Crystal	Symmetry	Case	Theory	Tensile surface stress τ averaged over in-plane directions [N/m]
PrAgPb (101̄0) surface	P6₃mc, No. 186	top layer a half-occupied layer of Pr, then AgPb	r²SCAN	-0.5
Fe₁₀Si (511̄) surface	C2/m, No. 12	top layer Fe₁₀Si, then Fe₁₀Si	r²SCAN	1.6
Au2TiAl	Fm-3m	(110) surface, ending in Au2TiAl over Au2TiAl	r²SCAN	3.0
Rb3PO4	Pnma	(011) surface, ending in Rb over Rb and O	r²SCAN	0.5
LaPdIn2	Cmcm	(001) surface, ending in In over LaPd	r²SCAN	1.6
Sr₃Cu₂Ga₄ (001) surface	C2/m, No. 12	top layer Ga, then Sr	r²SCAN	0.4
rock-salt CaS (110) surface	-	top layer a half-occupied layer of CaS, then CaS	r²SCAN	0.5
In₂GaAs₃ (001) surface	I4̄m2, No. 119	top layer a half-occupied layer of Ga, then As	r²SCAN+rVV10	-0.1
MgNi₂O₄ (101) surface	I4₁/a, No. 88	top layer a half-occupied layer of Ni, then Mg	r²SCAN	-0.3
Ca₃PtZn₃ (201̄) surface	C2/m, No. 12	top layer Ca, then Ca, Ca and Zn	r²SCAN	0.6
Co₂GaGe₂ (0001) surface	P3̄m1, No. 164	top layer Ge, then Co	r²SCAN	4.1
inverse perovskite Ba₃PbO (100) surface	-	top layer a half-occupied layer of Ba₂O, then BaPb	r²SCAN+rVV10	0.7
TbIr₄B₄ (001) surface	P4₂/n, No. 86	top layer Ir₂B₂, then Tb	r²SCAN	3.5
NdRh2Si2	I4/mmm	(101) surface, ending in Si over Rh	r²SCAN	1.4
MgMn₃Ru₃As₄ (112̄0) surface	P6̄m2, No. 187	top layer As, then MnRu	r²SCAN	2.1
Cs₂PSe₅ (101) surface	P1̄, No. 2	top layer Cs, then 3 Se	r²SCAN+rVV10	0.0
Mn₂RuSi (110) surface	F4̄3m, No. 216	top layer Mn₂RuSi, then Mn₂RuSi	r²SCAN	1.5
Mo₂C (0001) surface	P3̄1m, No. 162	top layer a half-occupied layer of C, then 3 Mo	r²SCAN	1.2
NdNi₂In (100) surface	Pmma, No. 51	top layer a half-occupied layer of Ni, then NdNiIn	r²SCAN	1.0
O3-NaTiS₂ (101̄4) surface	R3̄m, No. 166	top layer S, then NaTi	r²SCAN	1.1
AgInW₂O₈ (010) surface	P2/c, No. 13	top layer 4 O, then AgIn	r²SCAN	1.2
CaCuRhO₄ (101) surface	Imma, No. 74	top layer a half-occupied layer of Cu, then Ca	r²SCAN	0.3
CePdGa6	P4/mmm	(001) surface, ending in half a plane of Ce over Ga	r²SCAN	2.2
ScFeGe (101̄0) surface	P6̄2m, No. 189	top layer Sc, then Ge	r²SCAN	1.0